DFT results

Q: What does rev-vdW-DF2 give for solid Zr(C17H16)(Me)2 (C17H16 has SMILES CC(C)(c1ccc[cH-]1)c1cc[c-]2ccccc12) (molecular crystal, space group P-1, Z = 2 in the primitive cell)?
A: The mean Zr-C bond length is 2.489 Å, the shortest intermolecular C-H contact is 2.57 Å, the shortest intermolecular H-H contact is 2.15 Å and the shortest intermolecular C-C contact is 3.42 Å.

Task: estimate the PBE0-D3(BJ)/SMD//B3LYP-D4 result for Si–O bond scission in Si(CH3)(OH)2–OSi(OH)3 (low-k SiCOH cluster model) by HF together with H3O⁺ in water (with 3 extra water molecules treated explicitly, 1 mol L⁻¹ preassembled etchant, via an associative pathway) (remark: this method missed its lab check; in ωB97M-V/SMD it lies below a neighboring minimum, so is no barrier from that side).
Answer: Gibbs energy of the third transition state relative to the separated reactants (H transfer, 25 °C) 45.2 kJ/mol

Q: What does HSE06 give for S incorporated on the O sublattice (SO) in monoclinic ZrO2 (P21/c) (O sublattice position coordinated by 3 Zr atoms, mean separation 2.09 Å, total spin magnetization 0 μB (charge state 0), 1 μB (charge state -1))?
A: The mass-weighted displacement ΔQ between the charge states (0/-1) is 1.68 amu^½ Å and the largest displacement of an atom between the charge states (0/-1) is 0.17 Å.

Task: estimate the HSE06 on r2SCAN geometries result for an O atom (bonded to 2 In and 1 Zn; 3.61 Å from the defect) at an O vacancy holding one H (charge -1; as H on metal; the missing O was bonded to 3 In and 1 Ga; nearest metals In at 2.1 Å, In at 2.3 Å, Ga at 2.4 Å, In at 2.6 Å and Ga at 3.7 Å) in a-InGaZnO4 (remark: such values missed their lab check; a learned potential made the glass; metals trap two of the electrons, and in HSE06 such forms are almost never as stable as charge +1).
Answer: quadrupole coupling C_Q of ¹⁷O 4.03 MHz

Q: What does r2SCAN+rVV10 give for wurtzite AlN alloyed with Y at 8.33% of the cation sites (zero pressure, one Al44Y4N48 SQS)?
A: The longitudinal sound speed along c at open circuit is 10.13 km/s.

Q: What does transition-state theory on r2SCAN-D4//PBE0-D3(BJ) give for the gas-phase reaction Ti(MeCp)(OtBu)3 → Ti(MeCp)(OH)(OtBu)2 + Me2C=CH2 (remark: not checked against measurements)?
A: The log10 of the high-pressure rate constant in s⁻¹ (200 °C) is -9.7, the log10 of the high-pressure rate constant in s⁻¹ (300 °C) is -5.6 and the log10 of the high-pressure rate constant in s⁻¹ (400 °C) is -2.7.

Q: What does ωB97M-V/SMD//B3LYP-D4 give for the silicon nitride wet-etch step in which aqueous HF with HCl breaks the Si-N bond of the model cluster Si(NH2)3-NH2 (with 3 extra water molecules treated explicitly, 1 mol L⁻¹ preassembled etchant, via an associative pathway) (remark: this method missed its lab check; the change with temperature is unreliable; ωB97M-V's Si-N barriers are far below those from measured etch rates)?
A: The Gibbs energy barrier at 80 °C (largest rise from the reactants or any minimum reached first) is 39.4 kJ/mol and the log10 of the Eyring rate per bond in s⁻¹ (80 °C, 1 mol/L of preassociated etchant) is 7.0.

Task: estimate the scalar-relativistic r2SCAN result for an isolated pair of neutral C and Rb atoms (lowest electronic state found, positive if the Rb end is positive).
Answer: dipole moment (0.125 Å apart) 0.15 D, dipole moment (0.15 Å apart) -0.02 D, dipole moment (0.2 Å apart) -0.13 D, dipole moment (0.25 Å apart) -0.08 D, dipole moment (0.3 Å apart) -0.64 D and dipole moment (0.35 Å apart) -0.17 D

Q: What does ωB97M-V//PBE0-D3(BJ) give for the gas-phase reaction Si(OMe)3(OtBu) → Si(OH)(OMe)3 + Me2C=CH2 (remark: not checked against measurements)?
A: The reaction enthalpy at 298 K is 64.8 kJ/mol, the Gibbs energy of reaction at 298 K and 1 bar is 8 kJ/mol, the Gibbs energy of reaction at 500 K and 1 bar is -33 kJ/mol and the Gibbs energy of reaction at 700 K and 1 bar is -74 kJ/mol.

Task: estimate the r2SCAN ΔSCF on r2SCAN+rVV10 geometries result for a C atom (bonded to H and 2 O) of intact adsorbed HCOOH on bare TiN(100) (coverage 0.86 per nm²) (remark: not checked against measurements; at best metastable, as a reacted form is lower).
Answer: core-level C 1s binding-energy shift (relative to C bonded to H and 2 O in gaseous HCOOH, after adding the adsorbate-free surface's work function) -5.48 eV, initial-state part of the C 1s shift (relative to C bonded to H and 2 O in gaseous HCOOH, after adding the adsorbate-free surface's work function) -0.09 eV and final-state (screening) part of the C 1s shift (relative to C bonded to H and 2 O in gaseous HCOOH, after adding the adsorbate-free surface's work function) -5.39 eV

Q: What does r2SCAN ΔSCF on r2SCAN+rVV10 geometries give for a Br atom (bonded to 3 Ir of the surface; one of 2 alike) of reacted Br2 (split into 2 × Br (on Ir)) on clean Ir(111) surface (at a coverage of 0.98/nm²) (remark: other products may be lower)?
A: The core-level Br 3d5/2 binding energy (from the Fermi level, calibrated to one measured line) is 69.24 eV.

Q: What does rev-vdW-DF2//r2SCAN+rVV10 give for GaEt3 adsorbed on hydroxylated bixbyite In2O3(111), with 3.4 bridging OH per nm² (coverage 0.56 per nm², reacted: split into GaC4H10 (on O) and C2H5 (on O), 1 Ga-C bond opened) (remark: not checked against measurements; electrons probably enter the slab's conduction band, so it's sensitive to the cell and method; other products may be lower)?
A: The reactive adsorption energy from the gas (negative if exothermic) is -1.87 eV.